| Crystal | Symmetry | lab value | Functional | Unit-cell parameter a [angstrom] | Cell length c [angstrom] | Calculated density [g/cm^3] | Average nearest-neighbour interatomic distance [angstrom] |
|---|---|---|---|---|---|---|---|
| 2H-BaCoO3 | P63/mmc | a = 5.652, c = 4.763 Å (2H-BaNiO3 type), density = 6.1 g/cm³ (BaNiO3 type) | PBEsol | 5.626 | 4.703 | 6.293 | 2.057 |